DFT results

Pd2In3 (space group P-3m1), Li substituting for In (6-fold site), 1 in 18 by DFT-r2SCAN (remark: doubtful) → substitution energy E_sub -0.2 eV
InBiO4 (space group P2/c, #13), Zn substituting for In (Zn_In), sublattice concentration 1/4 by rev-vdW-DF2 → total magnetic moment per cell 1.074 Bohr magnetons, largest on-site spin moment 0.366 Bohr magnetons
(001) VSiO3 surface (space group C2/c, #15), film 7.4 angstroms in thickness by r²SCAN+D3(BJ)-ATM (remark: not the ground state) → total magnetic moment per atom 0.5 μ_B/atom
Cs2CaZn2Se2S2 (space group C2/m, #12) by DFT-PBEsol (remark: doubtful) → harmonic mean of the directional hole effective masses 0.644 mₑ